First-principles data

Within r²SCAN, a SbO2F(100) slab (P2_1/c) is found to have a surface energy per unit area of 0.0 J/m2.
Within r²SCAN, the (001) surface of TaPd2 (Cmcm) is found to have a surface energy per unit area of 1.9 J/m2.
Within r2SCAN+U+rVV10, the (100) surface of Li2MoO4 (Pnma) is found to have a surface energy per unit area of 0.4 J/m2.
Within r²SCAN, a Hf3N(10-17) slab (R-3m) is found to have a surface energy per unit area of 2.0 J/m2.
The (010) surface of Ti2Ge3As (Cmcm) was studied in r²SCAN, where its surface energy per unit area equals 0.9 J/m2.
Within r²SCAN, a Zr6CN3(11-23) slab (R3) is found to have a surface energy per unit area of 1.9 J/m2.
a SnPtSr(21-30) slab (P-62m) was studied in GGA-PBEsol, where its surface energy per unit area equals 0.9 J/m2.
The (013) surface of TiMoN2 (Imm2) was studied in r²SCAN, where its surface energy per unit area equals 2.9 J/m2.
Within r²SCAN, a Sn3Pt7(510) slab (C2/m) is found to have a surface energy per unit area of 1.1 J/m2.
Within r2SCAN+rVV10, a Tl4SiCS6(10-3) slab (P-1) (remark: perhaps lowered by a distortion) is found to have a surface energy per unit area of 0.2 J/m2.
Within r²SCAN, the (103) surface of Nb3GaSi5 (Cmcm) is found to have a surface energy per unit area of 1.5 J/m2.
Within r2SCAN+rVV10, a Ga5As4(101) slab (I-4m2) is found to have a surface energy per unit area of 0.8 J/m2.
The (02-21) surface of SrLaScSiO6 (R3) was studied in r²SCAN, where its surface energy per unit area equals 1.2 J/m2.
Within r²SCAN, a CuBiI4(102) slab (P4_122) is found to have a surface energy per unit area of 0.1 J/m2.
The (10-11) surface of Hf4Ni3Pd9 (P-6m2) (no spin) was studied in r²SCAN, where its surface energy per unit area equals 2.1 J/m2.
Within r²SCAN, a Ga2BeO4(111) slab (Pnma) is found to have a surface energy per unit area of 1.6 J/m2.